DFT results

| crystal | space group | case | functional | remark | ²⁹Si isotropic hyperfine coupling constant [MHz] | ²⁹Si dipolar hyperfine coupling T (A∥ = a_iso + 2T) [MHz] |
|---|---|---|---|---|---|---|
| 4H-SiC | - | complex formed by silicon on the carbon site and fluorine in an interstitial position, 4H polytype, charge 0, spin 1/2, on the hexagonal site of C, about Cs symmetry, nucleus: Si with 3 C at 1.84 to 1.91 Å, 1 F at 2.07 Å and 1 Si at 2.22 Å, 2.22 Å from the atom with the most spin | HSE06 | this charge is never the stable one; the isotropic part lacks core polarization | -46.7 | -14.3 |
| Si | - | complex formed by gallium at a substitutional site and cobalt in an interstitial position, charge 0, spin 1, about C3v symmetry, nucleus: Si with 3 Si at 2.35 to 2.36 Å, 1 Ga at 2.45 Å and 1 Co at 2.72 Å, 2.72 Å from the atom with the most spin, mean of 3 alike | DD-PBE0 on HSE06 geometries | the isotropic part lacks core polarization | -17.7 | -1.64 |
| β-Si3N4 | P63/m | C on N's site next to Si on N's site, charge -1, spin 1/2, on the N site with 3 Si at a mean 1.73 Å and the N site with 3 Si at a mean 1.73 Å, about C1 symmetry, nucleus: Si with 3 N at 1.74 to 1.79 Å and 1 C at 1.86 Å, 2.79 Å from the atom with the most spin | HSE06 | this charge is never the stable one; the isotropic part lacks core polarization | -13.1 | -4.74 |